Formula, Symmetry, Theory, V/N [Å^3/atom]
InSbSe, "P21/m, No. 11", r2SCAN+rVV10, 29.2